DFT results

r2SCAN+D3(BJ) predicts that 21H-SiC (+2% biaxial (0001) strain at constant perpendicular cell length) has a theoretical smallest direct gap of 3.108 eV. Measurements on unstrained SiC (3C, F-43m) find a smallest direct gap of 6.0 eV (298 K).
PBEsol gives rhombohedral NaLiSn$_2$Cl$_6$ [R3, no. 146] a lowest optical phonon at the zone centre (negative if imaginary) of 55.63 cm⁻¹, a mean electronic relative permittivity of 3.923, a long-wavelength refractive index (mean over directions) of 1.981 and a birefringence (extraordinary less ordinary index) of -0.011.
PBEsol gives orthorhombic BaSrAl$_2$F$_{10}$ [Imm2, no. 44] (remark: doubtful: it relaxed to a cell whose proportions differ from the given one's by over 8%) a formation energy of -3.55 eV/atom.
r2SCAN predicts that Zr4GaB [P4/mcc] has a volume of 18.4 Å³/atom.
optB88-vdW predicts that monoclinic C$_{10}$H$_4$F$_3$NO$_2$S [P2$_1$/c, no. 14] (6 GPa) (remark: doubtful) has a hole mass (harmonic mean over directions) of 4.310 m_e.
PET-OMat-S (machine-learned potential) predicts that RuAgP [F-43m] has a shear modulus (Hill average) of 37.77 GPa, a Young's modulus (Hill average) of 104.6 GPa, an elastic constant C11 of 246.4 GPa, an elastic constant C12 of 104.8 GPa, an elastic constant C44 of 24.10 GPa and a Poisson's ratio (Hill average) of 0.385.
HISS+SOC gives monoclinic CuAuBi$_2$Te$_6$ [Cm, no. 8] (uniaxial [001] strain of +2.4%, laterally clamped) (remark: doubtful: the gap is so narrow that the bands may be crossed or inverted) a theoretical smallest direct gap of 0.138 eV.
TPSS predicts that orthorhombic Ba$_2$AgAuIn [Imm2, no. 44] has a density of states within about 0.4 eV of the Fermi level of 0.618 states/eV per atom.